formula  space group  method  relative energy vs. the P42/mnm polymorph [meV atom⁻¹]
CO2-III  No. 64  DFT (LDA)  2.94